Q: What does r2SCAN+rVV10 give for F-43m ErNiSb(110) on P3121 Te(10-10)?
A: The ideal work of separation is 1.35 J/m^2, the shortest distance across the interface is 2.44 angstrom and the interface dipole Δ is -0.491 eV.

Q: What does r2SCAN+rVV10 give for Fd-3m YRh2(110) on P-6m2 WC(10-10)?
A: The ideal work of separation is 4.06 J/m^2, the shortest distance across the interface is 1.99 angstrom and the contact potential difference Φ(film) − Φ(substrate) is -1.22 eV.

Task: estimate the r2SCAN+rVV10 result for R-3m LiCoO2(10-14) on P-4m2 AlInP2(100) [zincblende (110)], fit 3.
Answer: ideal work of separation 1.74 J/m^2, shortest distance across the interface 1.81 angstrom and interface dipole Δ -0.737 eV

Q: What does r2SCAN+rVV10 give for P6₃mc AlN(101̄0)/P6₃mc CdSe(101̄0)?
A: The ideal work of separation is 1.08 J/m^2, the shortest distance across the interface is 2.22 angstrom and the interface dipole Δ is -0.675 eV.